Relaxed structures from a DFT study of interstitial C near the interface of SiO2 on 4H-SiC(1-100)

They can include metastable forms and reference structures, such as a clean host or a free molecule. Learned potentials proposed many of the starting structures, and made any amorphous part.

A periodic cell (C81H4O69Si112, charge +2), relaxed in r2SCAN:
266
Lattice="12.3112 0 0 0 10.0772 0 -0.1149 0.7693 25.09" pbc="T T T"
Si 4.535 5.307 0.149
C 4.617 7.22 0.135
Si 7.626 5.185 0.152
C 7.779 7.093 0.161
C 1.494 7.212 0.222
H 3.041 10.061 0.154
Si 10.748 5.162 0.318
Si 1.486 5.322 0.288
C 10.743 7.057 0.336
C 6.082 4.607 1.034
Si 6.165 7.809 1.043
Si 6.101 2.722 1.117
Si 12.298 2.682 1.136
Si 3.033 2.813 1.101
C 9.156 4.571 1.109
Si 3.062 7.796 1.113
C 6.176 9.687 1.139
Si 9.187 2.726 1.207
C 12.303 4.57 1.152
C 3.042 4.707 1.168
Si 9.217 7.805 1.189
Si 12.288 7.8 1.166
C 3.049 9.663 1.179
C 9.198 9.687 1.158
C 12.237 9.673 1.173
Si 1.502 0.229 2.02
Si 4.598 0.237 2.002
C 1.531 2.121 2.012
C 4.558 2.134 1.99
Si 7.668 0.225 2.072
Si 10.728 0.222 2.078
C 7.638 2.118 2.055
C 10.746 2.115 2.057
C 6.155 7.149 2.837
Si 6.117 5.249 2.853
Si 9.182 5.244 2.892
Si 12.281 5.235 2.923
Si 3.05 5.285 2.925
C 9.209 7.141 2.926
C 12.283 7.135 2.922
C 3.058 7.172 2.901
Si 1.513 2.74 3.794
Si 4.575 2.742 3.779
Si 7.655 2.74 3.813
Si 10.742 2.738 3.818
C 1.511 4.629 3.817
C 4.593 4.633 3.79
C 7.649 4.628 3.787
C 10.726 4.625 3.801
Si 1.514 7.783 3.802
Si 4.606 7.788 3.764
Si 7.666 7.772 3.797
Si 10.749 7.769 3.821
C 1.5 9.669 3.803
C 4.6 9.674 3.787
C 7.673 9.658 3.831
C 10.736 9.655 3.838
Si 3.049 0.218 4.676
Si 6.128 0.222 4.691
Si 9.206 0.216 4.721
Si 12.28 0.219 4.705
C 3.044 2.113 4.678
C 6.118 2.115 4.681
C 9.202 2.114 4.711
C 12.28 2.115 4.697
Si 1.505 5.261 5.583
Si 4.593 5.262 5.564
Si 7.663 5.261 5.569
Si 10.733 5.26 5.58
C 10.743 7.15 5.596
C 1.508 7.154 5.586
C 4.601 7.158 5.555
C 7.672 7.152 5.575
Si 3.038 2.737 6.443
Si 6.127 2.737 6.446
Si 9.209 2.741 6.485
Si 12.272 2.739 6.47
C 3.049 4.628 6.462
C 6.131 4.625 6.459
C 9.2 4.63 6.483
C 12.268 4.628 6.472
Si 3.057 7.777 6.453
Si 6.137 7.78 6.452
Si 9.208 7.777 6.479
Si 12.278 7.779 6.481
C 3.045 9.664 6.459
C 6.134 9.667 6.469
C 9.212 9.665 6.497
C 12.275 9.665 6.485
C 1.493 2.111 7.341
C 4.584 2.109 7.302
Si 4.587 10.292 7.329
C 7.667 2.116 7.356
C 10.745 2.121 7.401
Si 1.503 10.294 7.354
Si 7.673 10.296 7.364
Si 10.747 10.299 7.389
Si -0.037 5.265 8.244
Si 3.044 5.257 8.234
Si 6.126 5.264 8.225
C 3.059 7.15 8.242
C 6.146 7.152 8.227
Si 9.206 5.265 8.269
C 9.211 7.155 8.267
C 12.272 7.155 8.272
Si 4.58 2.731 9.042
Si 1.479 2.727 9.104
Si 7.668 2.744 9.126
C 1.491 4.618 9.12
C 4.595 4.621 9.114
C 7.655 4.631 9.146
Si 1.514 7.776 9.128
Si 4.617 7.77 9.105
Si 7.673 7.776 9.14
C 4.592 9.649 9.102
C 1.496 9.66 9.14
C 7.681 9.665 9.145
Si 10.748 2.744 9.195
C 10.748 4.635 9.173
Si 10.733 7.784 9.177
C 10.75 9.675 9.18
C 3.046 2.071 9.889
C 6.099 2.094 9.923
Si 3.053 10.251 9.985
Si 6.123 10.284 9.976
C -0.014 2.127 10.111
C 9.185 2.123 10.065
Si -0.023 10.299 10.079
Si 9.211 10.3 10.068
Si 1.48 5.261 10.879
Si 4.599 5.262 10.88
C 1.523 7.149 10.908
C 4.658 7.147 10.889
C 7.672 7.169 10.935
Si 7.641 5.285 10.953
Si 10.766 5.296 10.99
C 10.72 7.184 10.998
Si 3.024 2.714 11.577
Si 6.051 2.674 11.646
C 9.198 4.557 11.596
C 3.032 4.601 11.693
Si 3.11 7.724 11.74
C 6.098 4.584 11.831
Si -0.009 7.789 11.811
Si 6.162 7.829 11.816
C 3.061 9.587 11.777
C 6.135 9.701 11.753
Si 9.19 2.747 11.894
Si -0.019 2.78 11.925
C -0.017 4.673 11.922
Si 9.169 7.831 11.878
C -0.02 9.653 11.88
C 9.206 9.724 11.866
C 4.51 2.072 12.544
C 1.616 2.077 12.64
Si 4.582 10.263 12.625
C 10.739 2.115 12.75
C 7.528 2.194 12.68
Si 1.563 10.243 12.688
Si 7.622 10.358 12.706
Si 10.762 10.31 12.803
O 3.336 6.935 13.197
O 0.035 7.114 13.31
Si 3.051 5.351 13.363
O 6.341 7.487 13.443
O 8.926 7.445 13.483
Si 0.17 5.516 13.616
Si 6.16 4.371 13.657
H 10.722 2.478 13.788
O 2.152 2.552 13.95
O 7.086 2.996 13.855
H 4.614 9.846 14.044
Si 3.785 2.669 14.09
O 4.29 4.365 14.102
O 1.679 5.205 14.184
O 7.595 9.669 14.182
O 1.73 9.776 14.225
Si 7.634 8.039 14.336
O 10.823 9.808 14.353
O 11.452 5.112 14.783
O 6.576 5.216 14.924
O 4.273 2.148 15.496
O 2.817 7.813 15.721
Si 1.756 9.049 15.672
O 8.781 1.592 15.83
O 7.665 7.788 15.931
O 0.242 8.532 15.947
Si 11.195 9.431 15.894
C 7.988 2.104 16.445
O 11.076 3.131 16.427
Si 11.355 4.72 16.36
Si 6.09 5.269 16.492
O 5.071 6.519 16.527
O 9.956 8.709 16.599
O 11.565 0.65 16.762
O 2.253 10.157 16.759
Si 4.171 2.917 16.939
Si 3.966 7.631 16.866
O 2.91 3.925 16.978
O 5.429 3.895 17.014
O 10.106 5.472 17.028
O 0.447 5.001 17.147
O 4.599 9.129 17.129
Si 8.518 8.358 17.246
O 7.425 5.317 17.32
Si 11.726 2.062 17.457
O 0.955 2.477 17.727
Si 1.534 3.989 17.823
Si 3.54 10.229 17.761
O 4.106 1.664 17.953
Si 8.834 5.556 18.028
O 7.761 9.631 17.958
O 3.192 7.204 18.223
O 8.724 7.164 18.357
O 11.027 2.153 18.9
O 8.946 4.375 19.144
O 3.146 9.671 19.229
O 1.87 4.391 19.346
Si 8.026 10.217 19.492
Si 3.31 8.087 19.583
O 9.602 9.805 19.587
O 7.91 1.8 19.769
O 4.809 7.836 20.124
Si 8.586 3.258 20.306
O 11.694 8.169 20.332
Si 11.302 2.18 20.502
O 2.089 7.652 20.514
O 7.027 9.335 20.471
Si 10.686 9.399 20.713
Si 1.235 4.366 20.84
O 0.233 3.102 20.948
O 11.559 0.66 21.013
O 0.403 5.754 21.039
Si 6.109 8.092 21.048
O 9.931 2.804 21.092
Si 0.604 7.362 21.072
O 6.922 6.69 21.205
O 7.796 4.196 21.408
O 2.454 4.166 21.92
O 9.683 9.019 21.922
Si 7.795 5.664 22.125
O 9.232 6.458 22.317
O 5.501 8.356 22.519
O 0.584 7.915 22.583
Si 9.367 7.922 23.023
O 2.935 8.977 23.094
Si 2.752 4.531 23.465
Si 1.404 8.818 23.623
Si 4.475 8.954 23.588
O 4.101 5.445 23.734
O 7.312 5.491 23.681
O 0.774 10.334 23.668
O 4.962 10.52 23.719
O 7.647 0.927 23.836
O 10.497 0.901 23.867
O 1.467 5.447 23.883
O 8.001 8.28 23.889
H 10.69 5.52 23.996
O 10.62 8.172 24.039
Si 6.171 1.148 24.527
Si 11.986 1.072 24.538
O 2.865 3.288 24.549
Si 9.072 1.24 24.571
O -0.093 2.69 24.747
O 5.962 2.757 24.73
O 9.08 2.86 24.796

A periodic cell (C81H4O69Si112, charge +1, net moment 1 μB), relaxed in HSE06:
266
Lattice="12.3112 0 0 0 10.0772 0 -0.1149 0.7693 25.09" pbc="T T T"
Si 7.632 5.193 0.177
Si 4.535 5.306 0.169
C 7.77 7.099 0.188
C 1.497 7.209 0.241
C 4.613 7.219 0.153
H 3.043 10.055 0.171
Si 10.752 5.173 0.348
Si 1.486 5.32 0.31
C 10.747 7.064 0.362
C 6.083 4.604 1.045
Si 6.174 7.798 1.046
Si 6.104 2.718 1.133
Si 3.034 2.812 1.116
C 9.157 4.569 1.125
Si 3.064 7.789 1.125
Si 9.191 2.724 1.223
Si 12.3 2.676 1.153
C 12.304 4.562 1.168
C 3.043 4.705 1.179
Si 9.219 7.784 1.191
Si 12.285 7.787 1.177
C 3.05 9.657 1.195
C 6.175 9.681 1.158
C 9.198 9.68 1.179
C 12.239 9.665 1.193
Si 1.504 0.222 2.033
Si 4.601 0.231 2.013
C 1.534 2.114 2.022
C 4.558 2.129 1.998
Si 7.672 0.218 2.084
Si 10.728 0.214 2.09
C 7.64 2.113 2.064
C 10.748 2.108 2.068
C 6.157 7.144 2.845
Si 6.119 5.245 2.862
Si 9.184 5.24 2.905
Si 12.285 5.229 2.936
Si 3.053 5.279 2.937
C 9.212 7.136 2.941
C 12.288 7.129 2.936
C 3.06 7.166 2.913
Si 1.515 2.735 3.799
Si 4.578 2.738 3.784
Si 7.659 2.735 3.818
Si 10.745 2.732 3.824
C 1.515 4.624 3.823
C 4.595 4.628 3.795
C 7.651 4.623 3.794
C 10.729 4.62 3.809
Si 1.516 7.776 3.808
Si 4.612 7.781 3.768
Si 7.671 7.764 3.799
Si 10.751 7.76 3.825
C 10.739 9.649 3.848
C 1.503 9.663 3.812
C 4.602 9.669 3.796
C 7.675 9.652 3.841
Si 3.051 0.213 4.678
Si 6.131 0.217 4.693
Si 9.208 0.211 4.723
Si 12.282 0.213 4.707
C 3.047 2.108 4.679
C 6.12 2.11 4.681
C 9.205 2.109 4.712
C 12.283 2.11 4.699
Si 1.506 5.256 5.585
Si 4.598 5.257 5.565
Si 7.666 5.256 5.572
Si 10.735 5.255 5.583
C 1.512 7.15 5.592
C 7.674 7.147 5.579
C 10.747 7.144 5.6
C 4.605 7.153 5.558
Si 3.04 2.733 6.439
Si 6.132 2.734 6.441
Si 9.212 2.737 6.481
Si 12.272 2.736 6.466
C 3.052 4.624 6.46
C 6.132 4.621 6.457
C 9.202 4.626 6.485
C 12.272 4.625 6.47
Si -0.031 7.773 6.481
Si 3.06 7.772 6.452
Si 6.141 7.775 6.451
Si 9.211 7.772 6.478
C 3.047 9.66 6.46
C 6.138 9.663 6.469
C 9.215 9.661 6.497
C 12.278 9.66 6.486
C 1.495 2.107 7.334
C 4.587 2.104 7.293
Si 1.505 10.29 7.349
Si 4.59 10.289 7.322
C 7.67 2.114 7.35
C 10.747 2.119 7.397
Si 7.677 10.295 7.358
Si 10.75 10.297 7.385
Si 3.046 5.254 8.227
Si 6.137 5.258 8.218
Si 12.267 5.257 8.238
C 3.062 7.147 8.24
C 6.151 7.148 8.224
Si 9.209 5.26 8.267
C -0.038 7.15 8.269
C 9.215 7.152 8.264
Si 4.583 2.73 9.027
Si 1.479 2.724 9.091
Si 7.677 2.746 9.114
C 1.491 4.615 9.109
C 4.598 4.619 9.102
C 7.654 4.635 9.147
Si 1.515 7.772 9.118
Si 4.623 7.767 9.096
Si 7.677 7.775 9.133
C 4.596 9.646 9.094
C 1.497 9.657 9.134
C 7.687 9.663 9.136
Si 10.747 2.746 9.185
C 10.754 4.638 9.175
Si 10.736 7.783 9.17
C 10.753 9.673 9.173
C 3.05 2.067 9.87
C 6.102 2.093 9.903
Si 3.056 10.249 9.97
Si 6.129 10.284 9.959
C -0.012 2.125 10.097
C 9.187 2.122 10.06
Si -0.023 10.298 10.069
Si 9.215 10.309 10.051
Si 1.475 5.26 10.863
Si 4.604 5.262 10.86
Si 7.653 5.282 10.935
C 1.525 7.148 10.898
C 4.665 7.148 10.879
C 7.676 7.17 10.927
Si 10.758 5.292 10.972
C 10.722 7.184 10.988
Si 3.025 2.715 11.552
Si 6.055 2.677 11.619
C 9.197 4.584 11.648
C 3.033 4.6 11.667
Si 3.114 7.722 11.721
C 6.141 9.709 11.736
C 6.098 4.586 11.805
Si -0.011 7.785 11.796
Si 6.172 7.837 11.801
C 3.066 9.587 11.761
Si -0.018 2.779 11.902
Si 9.191 2.757 11.862
C -0.017 4.673 11.906
Si 9.171 7.839 11.861
C -0.017 9.652 11.875
C 9.21 9.731 11.851
C 4.513 2.078 12.522
C 1.62 2.082 12.621
Si 4.588 10.27 12.601
C 10.738 2.12 12.727
C 7.53 2.208 12.658
Si 1.569 10.248 12.67
Si 7.629 10.375 12.679
Si 10.762 10.32 12.788
O 3.34 6.932 13.176
Si 3.05 5.35 13.329
O 0.034 7.109 13.293
O 6.354 7.521 13.433
O 8.933 7.473 13.471
Si 6.157 4.364 13.62
Si 0.174 5.514 13.595
H 10.723 2.49 13.761
O 7.093 3.002 13.817
O 2.149 2.562 13.908
H 4.623 9.862 14.021
Si 3.778 2.682 14.058
O 4.286 4.366 14.069
O 1.685 5.209 14.158
O 7.613 9.703 14.165
O 1.751 9.788 14.211
Si 7.647 8.073 14.314
O 10.818 9.842 14.353
O 11.479 5.116 14.786
O 6.548 5.221 14.885
O 4.236 2.171 15.475
O 2.825 7.823 15.717
Si 1.769 9.063 15.655
O 7.678 7.82 15.911
O 0.252 8.559 15.928
Si 11.199 9.446 15.885
O 8.481 1.918 16.285
C 7.373 1.756 16.374
O 11.104 3.123 16.41
Si 11.38 4.71 16.353
Si 6.094 5.277 16.455
O 5.087 6.53 16.526
O 9.969 8.713 16.596
O 2.271 10.16 16.749
O 11.557 0.65 16.775
Si 4.179 2.921 16.921
Si 3.976 7.641 16.856
O 2.923 3.927 17.01
O 5.434 3.907 16.988
O 10.134 5.448 17.039
O 4.614 9.133 17.11
O 0.461 4.989 17.157
O 7.454 5.292 17.243
Si 8.53 8.353 17.237
Si 11.733 2.064 17.458
O 0.963 2.47 17.727
Si 3.562 10.234 17.742
Si 1.542 3.978 17.84
O 4.131 1.665 17.929
Si 8.837 5.534 18
O 7.779 9.604 17.987
O 3.211 7.219 18.216
O 8.722 7.138 18.323
O 11.045 2.17 18.903
O 8.903 4.363 19.124
O 3.176 9.685 19.212
O 1.868 4.374 19.364
Si 8.028 10.208 19.516
Si 3.327 8.103 19.575
O 9.601 9.809 19.623
O 7.899 1.797 19.775
O 4.817 7.841 20.124
Si 8.569 3.264 20.308
O 11.708 8.195 20.353
Si 11.298 2.196 20.506
O 2.094 7.684 20.491
O 7.023 9.335 20.489
Si 10.688 9.41 20.748
Si 1.236 4.376 20.858
O 11.551 0.682 21.024
O 0.216 3.128 20.965
O 0.426 5.777 21.032
O 9.922 2.819 21.076
Si 0.623 7.385 21.077
Si 6.103 8.094 21.069
O 6.911 6.693 21.231
O 7.796 4.213 21.41
O 2.447 4.173 21.942
O 9.695 9.015 21.95
Si 7.797 5.676 22.15
O 9.228 6.469 22.328
O 5.473 8.363 22.523
O 0.623 7.92 22.587
Si 9.374 7.924 23.064
O 2.935 9.005 23.126
Si 2.751 4.537 23.491
Si 4.473 8.96 23.616
O 7.324 5.492 23.702
Si 1.407 8.822 23.652
O 0.763 10.329 23.689
O 4.977 10.518 23.738
O 4.098 5.447 23.753
O 7.652 0.929 23.863
O 10.495 0.898 23.897
O 1.466 5.447 23.904
O 8.001 8.267 23.905
H 10.684 5.528 24.026
O 10.643 8.141 24.05
Si 6.178 1.145 24.554
Si 11.983 1.065 24.567
Si 9.073 1.236 24.604
O 2.865 3.291 24.563
O 5.965 2.751 24.747
O -0.092 2.681 24.767
O 9.084 2.855 24.816

A periodic cell (C81H4O69Si112), relaxed in HSE06:
266
Lattice="12.3112 0 0 0 10.0772 0 -0.1149 0.7693 25.09" pbc="T T T"
Si 7.624 5.195 0.194
Si 4.523 5.311 0.185
C 7.767 7.101 0.193
C 1.484 7.211 0.233
C 4.603 7.223 0.163
H 3.028 10.059 0.178
Si 1.474 5.321 0.319
Si 10.743 5.172 0.368
C 10.743 7.063 0.372
Si 6.091 2.722 1.144
Si 3.021 2.816 1.129
C 6.071 4.609 1.057
C 9.146 4.57 1.142
Si 3.05 7.792 1.131
Si 6.164 7.801 1.054
Si 9.18 2.726 1.236
Si 12.289 2.676 1.165
C 12.296 4.563 1.182
C 3.028 4.709 1.191
Si 9.211 7.786 1.199
Si 12.278 7.788 1.187
C 3.037 9.661 1.202
C 6.163 9.685 1.167
C 9.187 9.682 1.19
C 12.23 9.666 1.202
Si 1.493 0.224 2.047
Si 4.586 0.234 2.025
C 1.523 2.117 2.035
C 4.544 2.133 2.007
Si 7.659 0.221 2.096
Si 10.717 0.216 2.102
C 7.626 2.116 2.072
C 10.737 2.11 2.077
Si 6.101 5.249 2.877
Si 9.17 5.243 2.921
C 6.141 7.148 2.852
C 9.198 7.139 2.949
C 12.277 7.132 2.945
C 3.041 7.17 2.919
Si 12.273 5.231 2.952
Si 3.033 5.283 2.953
Si 1.501 2.738 3.817
Si 4.56 2.742 3.797
Si 7.641 2.739 3.829
Si 10.731 2.735 3.836
C 1.498 4.628 3.847
C 4.574 4.633 3.806
C 7.632 4.626 3.804
C 10.716 4.623 3.818
Si 1.501 7.779 3.825
Si 4.592 7.785 3.779
Si 7.653 7.767 3.809
Si 10.737 7.763 3.836
C 1.488 9.667 3.823
C 4.584 9.673 3.804
C 7.657 9.656 3.848
C 10.725 9.652 3.855
Si 3.035 0.217 4.696
Si 6.112 0.22 4.704
Si 9.192 0.215 4.732
Si 12.267 0.217 4.722
C 3.032 2.113 4.696
C 6.1 2.114 4.687
C 9.188 2.112 4.715
C 12.269 2.114 4.708
Si 1.483 5.259 5.62
Si 4.57 5.261 5.581
Si 7.642 5.26 5.584
Si 10.718 5.258 5.595
C 10.727 7.148 5.606
C 1.491 7.153 5.607
C 4.578 7.157 5.566
C 7.65 7.151 5.585
Si 3.023 2.739 6.465
Si 6.106 2.739 6.452
Si 9.192 2.74 6.486
Si 12.255 2.741 6.48
C 3.031 4.63 6.49
C 6.101 4.626 6.46
C 9.187 4.629 6.478
C 12.242 4.63 6.504
Si 3.038 7.776 6.476
Si 6.113 7.78 6.463
Si 9.188 7.777 6.484
Si 12.258 7.774 6.5
C 3.028 9.665 6.473
C 6.114 9.667 6.474
C 9.195 9.666 6.499
C 12.26 9.663 6.494
C 1.475 2.113 7.347
C 4.57 2.112 7.316
C 7.645 2.116 7.344
Si 4.57 10.295 7.343
C 10.73 2.123 7.391
Si 1.485 10.296 7.367
Si 7.653 10.301 7.363
Si 10.73 10.3 7.393
Si 6.099 5.261 8.227
C 6.117 7.153 8.229
Si 3.023 5.258 8.274
Si 9.186 5.262 8.258
Si 12.221 5.26 8.294
C 3.033 7.152 8.261
C 9.183 7.155 8.258
C 12.242 7.152 8.284
Si 1.458 2.731 9.113
Si 4.57 2.742 9.065
Si 7.644 2.745 9.111
C 1.455 4.621 9.142
C 7.637 4.632 9.085
Si 1.483 7.777 9.143
Si 4.595 7.769 9.125
Si 7.645 7.789 9.132
C 1.476 9.663 9.144
C 4.574 9.653 9.107
C 7.66 9.674 9.134
Si 10.725 2.752 9.178
C 4.579 4.631 9.152
C 10.683 4.642 9.24
Si 10.699 7.775 9.179
C 10.731 9.668 9.172
C 3.027 2.082 9.888
C 6.087 2.109 9.943
C 9.175 2.122 10.012
Si 3.036 10.263 9.989
Si 6.106 10.305 9.975
Si 9.195 10.31 10.044
C -0.042 2.13 10.095
Si 12.263 10.303 10.075
Si 7.62 5.274 10.828
Si 1.43 5.268 10.906
C 1.479 7.159 10.919
C 4.632 7.153 10.908
C 7.639 7.174 10.908
Si 4.61 5.26 10.957
C 10.665 7.169 10.987
Si 10.607 5.274 11.091
Si 2.999 2.738 11.579
Si 6.038 2.717 11.694
C 2.991 4.625 11.718
Si 3.076 7.734 11.748
C 6.115 9.723 11.74
Si 9.168 2.746 11.779
C 6.175 4.594 11.802
Si 6.137 7.849 11.806
Si 9.133 7.836 11.847
Si 12.241 7.789 11.796
C 3.05 9.606 11.768
C 9.198 9.711 11.835
Si -0.051 2.781 11.909
C 8.976 4.623 11.927
C 12.207 4.676 11.931
C -0.046 9.655 11.872
C 1.581 2.088 12.626
C 4.482 2.135 12.553
C 7.585 2.141 12.597
Si 4.566 10.323 12.623
C 10.693 2.119 12.696
Si 1.547 10.256 12.669
Si 7.631 10.357 12.654
Si 10.737 10.319 12.785
O 3.254 6.963 13.197
Si 7.387 4.532 13.284
O 12.202 7.134 13.297
Si 2.963 5.376 13.417
O 6.33 7.568 13.439
O 8.903 7.483 13.462
Si 0.057 5.542 13.608
H 10.635 2.511 13.72
O 7.498 2.959 13.792
O 2.087 2.586 13.895
H 4.612 9.88 14.029
Si 3.728 2.83 14.073
O 1.544 5.292 14.169
O 7.626 9.725 14.159
O 1.732 9.751 14.197
O 3.993 4.45 14.28
Si 7.629 8.099 14.31
O 10.823 9.849 14.36
O 6.934 5.244 14.661
O 11.382 5.15 14.825
O 4.143 2.103 15.421
Si 1.807 9.029 15.638
O 2.839 7.768 15.702
O 7.686 7.85 15.906
O 0.28 8.553 15.944
Si 11.222 9.434 15.884
Si 6.248 5.22 16.151
C 7.38 1.698 16.326
O 5.186 6.454 16.255
O 11.156 3.111 16.41
Si 11.426 4.701 16.381
O 8.435 2.04 16.508
O 9.99 8.704 16.612
O 5.57 3.844 16.671
Si 4.096 7.551 16.721
O 2.372 10.123 16.704
O 11.579 0.634 16.788
Si 4.296 2.881 16.826
O 4.728 9.054 16.96
O 3.076 3.894 17.135
O 0.557 4.945 17.116
O 7.516 5.265 17.111
O 10.226 5.421 17.166
Si 8.539 8.347 17.232
Si 11.796 2.052 17.446
Si 3.719 10.181 17.62
O 1.037 2.436 17.69
O 4.331 1.599 17.831
Si 1.63 3.938 17.831
Si 8.829 5.511 17.973
O 7.792 9.593 18.002
O 3.432 7.117 18.14
O 8.695 7.116 18.305
O 11.122 2.18 18.9
O 8.818 4.354 19.121
O 3.344 9.619 19.094
O 1.868 4.339 19.374
Si 3.421 8.041 19.476
Si 8.033 10.197 19.526
O 9.611 9.822 19.637
O 7.884 1.781 19.797
O 4.849 7.775 20.165
Si 8.551 3.253 20.307
O 2.113 7.682 20.333
O 11.737 8.215 20.316
Si 11.316 2.203 20.505
O 7.038 9.318 20.507
Si 10.71 9.412 20.743
Si 1.242 4.378 20.859
O 11.561 0.689 21.035
O 9.925 2.819 21.044
O 0.211 3.143 21.009
O 0.46 5.797 21.01
Si 0.673 7.404 21.006
Si 6.126 8.074 21.095
O 6.944 6.683 21.267
O 7.807 4.189 21.445
O 9.732 8.982 21.946
O 2.451 4.18 21.952
Si 7.818 5.654 22.176
O 9.252 6.442 22.359
O 0.689 7.94 22.518
O 5.495 8.361 22.547
Si 9.4 7.907 23.071
O 2.944 9.021 23.134
Si 2.741 4.541 23.501
Si 1.411 8.825 23.639
Si 4.479 8.962 23.625
O 7.33 5.481 23.724
O 0.752 10.327 23.691
O 4.976 10.523 23.744
O 4.087 5.453 23.767
O 7.645 0.931 23.875
O 10.485 0.895 23.907
O 1.452 5.447 23.913
O 8.028 8.262 23.912
H 10.677 5.52 24.049
O 10.673 8.128 24.056
Si 6.171 1.15 24.566
Si 11.975 1.062 24.576
Si 9.065 1.237 24.617
O 2.854 3.296 24.574
O -0.101 2.679 24.778
O 5.954 2.756 24.757
O 9.077 2.857 24.826
